Simulation summary

fcc Rh Σ3(111)[1-10] symmetrical tilt grain boundary with S solute, energetically preferred interstitial position, 0.75 nm² of boundary area per solute atom; DFT-r2SCAN (remark: this method missed its lab check); segregation energy from a substitutional site in bulk Rh (negative if bound): 0.85 eV